Calculated properties

With r²SCAN, we obtain for Co on Al's site in Al3Sc (Pm-3m) (remark: not checked against measurements; it's magnetic in only some functionals) an E_f − E_f,min for Co sites, Al-rich limit bounded by zero native defect formation energy of 0.38 eV, an E_f − E_f,min for Co sites, Sc-rich limit bounded by zero native defect formation energy of 0.00 eV and an E_f − E_f,min for Co sites at mid-range chemical potentials of 0.00 eV.
With scalar-relativistic CCSD(T), we obtain for an isolated Mn⁰–Zr⁰ atom pair (lowest electronic state found, relative to the separate atoms) (remark: not checked against measurements) a pair interaction energy at an interatomic distance of 0.8 Å of 294.9 eV, a pair interaction energy at an interatomic distance of 0.9 Å of 167.9 eV, a pair interaction energy at an interatomic distance of 1 Å of 97.68 eV, a pair interaction energy at an interatomic distance of 1.1 Å of 57.15 eV, a pair interaction energy at an interatomic distance of 1.2 Å of 32.82 eV and a pair interaction energy at an interatomic distance of 2 Å of -0.239 eV.
With r2SCAN+rVV10, we obtain for the reaction Si-H + H2 → Si-H + H2 of one molecule with one Si-H bond in amorphous H₁₂Si₁₀₈ (a-Si:H, 10 at.% H) (at one 1.49 Å bond picked for a low transition state, with the attacked Si bonded to 2 H and 2 Si, and the leaving H to 1 Si) (remark: barely checked against measurements; a learned potential made the glass; other bonds change too; probably about 0.2 eV too low, to judge by coupled cluster on molecules; the highest of 2 saddles; a higher saddle may lie on the way) an activation energy relative to the molecule's lowest-energy state next to the bond of 2.02 eV.
With B2GP-PLYP-D3(BJ)//ωB97X-D3(BJ), we obtain for the gas-phase ion-pair dissociation e⁻ + VI₂ → VI⁺ + I⁻ + e⁻ (remark: not checked against measurements) a 0 K thermochemical limit for the reaction of 7.63 eV.
With r2SCAN+rVV10, we obtain for the etch step (*O)3Sn(OH) + HF(g) + H2O(g) → (*O)3SnF + H2O(g) + H2O(g) (HF replacing OH, with H2O as the proton's relay; Sn in place of the reacting Si atom) on α-cristobalite SiO2(101) with 4.9 single silanols per nm² (1.63 nm² cell) a final-state length of the newly formed Sn–F bond of 1.90 Å.
With r2SCAN+rVV10, we obtain for wurtzite AlN with La on 8.33% of the cation sites ((0001) film at -2% biaxial strain, one quasi-random Al44La4N48 cell) a ρ of 3.867 g/cm3, an effective polar phonon frequency (⊥ c) of 614 cm-1 and an effective polar phonon frequency along c of 553 cm-1.
Calculations on the gas-phase electron-impact dissociative ionization e + Mn(OAc)₂ → Mn(OAc)⁺ + OAc + 2e with PBE0-D3(BJ)//ωB97X-D3(BJ) (remark: not checked against measurements) yield a 0 K thermochemical limit for the reaction of 11.66 eV.
Calculations on the Hᵢ–V_Si pair in diamond cubic silicon (in its lowest form at each charge) with r²SCAN (remark: the spin is unsure) yield a minimum eigenvalue of the elastic dipole tensor P(q = -1), electron chemical potential at the VBM (positive for a defect that expands the host) of -7.0 eV, a P2 (principal elastic dipole components ordered P1 ≤ P2 ≤ P3, positive = expansive), q = -1, EF = E_VBM of -7.0 eV and a largest elastic dipole eigenvalue at charge -1, Fermi energy at the valence-band maximum (positive if the lattice expands) of 0.8 eV.
Calculations on the band of the rock of NH2 bonded to Al (mixed with the wag of NH2 bonded to Al; bend of NH bonded to Al and Hf; the lower in wavenumber of 2 such; one mode per cell) at the reacting site after the step N-H* + Hf(NMe2)4 → N-Hf(NMe2)3* + HNMe2 on AlN(101̄0) slab with a single H adsorbed on every top-layer N and a single NH₂ on every top-layer Al (0.9 nm² cell) with PBEsol (remark: not checked against measurements; the product may have lower forms; less sure, as it couples to atoms that were held; rough, from few k-points) yield an integrated IR absorption intensity per cell, summed over both in-plane polarisations of 73 km/mol.
With scalar-relativistic ωB97M-V, we obtain for an isolated O⁰–Hg⁰ atom pair (lowest electronic state found, relative to the separate atoms) (remark: not checked against measurements) a pair interaction energy at an interatomic distance of 0.5 Å of 989.2 eV, a pair interaction energy at an interatomic distance of 0.6 Å of 544.4 eV, a pair interaction energy at an interatomic distance of 0.7 Å of 311.2 eV, a pair interaction energy at an interatomic distance of 0.8 Å of 184.5 eV, a pair interaction energy at an interatomic distance of 0.9 Å of 111.8 eV and a pair interaction energy at an interatomic distance of 1 Å of 68.07 eV.
Calculations on gaseous CH2FCHF2 (name: 1,1,2-trifluoroethane) with binary-encounter-Bethe (BEB) theory on Hartree-Fock orbitals with an ωB97M-V threshold (remark: not checked against measurements; its ionization threshold is unsure) yield a total electron-impact ionization cross section at 15 eV of 0.128 Å², a total electron-impact ionization cross section at 20 eV of 0.760 Å², a total electron-impact ionization cross section at 30 eV of 2.82 Å², a total electron-impact ionization cross section at 50 eV of 5.30 Å², a total electron-impact ionization cross section at 70 eV of 6.36 Å² and a total electron-impact ionization cross section at 100 eV of 6.84 Å².
Calculations on the reaction N-H* + N-SiHCl2* → (N)2SiHCl* + HCl (later ligand exchange; following N-H* + SiHCl3 → N-SiHCl2* + HCl; the grafted Si is bonded to one NH of the surface) on NH₂/NH-terminated β-Si₃N₄(0001) (6.0 NH₂ nm⁻², 6.0 NH nm⁻²) (1.50 nm² cell) with ωB97M-V//r2SCAN+rVV10 (remark: not checked against measurements) yield a reaction energy to the separated products of 1.86 eV, a best-site reaction energy, products separated of 1.02 eV, a ΔEr to the adsorbed product state, prior to desorption of 1.10 eV and a desorption energy of the gaseous product of 0.76 eV.
With r²SCAN, we obtain for the Hᵢ–V_O pair in cuprite copper(I) oxide (charge -1) (remark: such values missed their lab check, which had only other elements) an initial-state Cu 2p core-level binding-energy shift relative to the perfect crystal, averaged over 2 atoms 1.2 Å from the defect center of -0.78 eV, an initial-state Cu 2p core-level binding-energy shift relative to the perfect crystal, averaged over 2 atoms 2.4 Å from the defect center of -0.71 eV, an initial-state Cu 2p core-level binding-energy shift relative to the perfect crystal, averaged over 2 atoms 2.7 Å from the defect center of -0.89 eV and an initial-state Cu 2p core-level binding-energy shift relative to the perfect crystal, averaged over 4 atoms 3.3 Å from the defect center of -0.40 eV.
With ωB97X-D3(BJ), we obtain for gaseous PbI2⁻ (doublet, anion of: lead diiodide) a zero-point energy EZP of 0.020 eV.
Calculations on a heterobilayer with WS₂ on top of polar CuInP₂S₆ (2×2 on 1×1 cells, the polar layer strained to fit, the polar layer's dipole away from WS2, which lies on its side without the Cu) with optB86b-vdW (remark: not checked against measurements) yield an Ev vs. top-surface vacuum level of -5.892 eV and a conduction band edge with respect to the vacuum level above the slab of -5.230 eV.
With rev-vdW-DF2//r2SCAN+rVV10, we obtain for SiHCl3 adsorbed on amorphous Si₂N₂O with surface coverages of 1.7 nm⁻² for NH₂, 3.4 nm⁻² for OH and 3.4 nm⁻² for NH (1.18 nm² cell) (remark: not checked against measurements; includes a surface proton's move; one patch of a glass that a learned potential made; the slab has a lower form) a molecular E_ads, negative for exothermic adsorption of -0.46 eV.